Computed values

1. bare Cu(100), ordered monolayer of the alkyne C10H18 (R-C≡CH → RCC* + ½ H2, R = octyl), 5.26 molecules per nm², 2 per cell: BEEF-vdW on rev-vdW-DF2 geometries (remark: this kind of calculation missed its lab check; such changes were mostly too negative) work function change upon coating -1.85 eV
2. one Sr atom on free-standing monolayer 1H-TaS2 with two S vacancies, one in each face and as close as they can be: r2SCAN+rVV10 on rev-vdW-DF2 geometries (remark: this method missed its lab check; noisy, as this method makes the sheet falsely magnetic; a lower state that displaces an atom of the sheet isn't counted) E$_{sheet}$ + E$_{free}$ atom − E$_{sheet}$+atom at the most stable site 5.02 eV, energy at the most stable site relative to an adatom on the pristine sheet -0.02 eV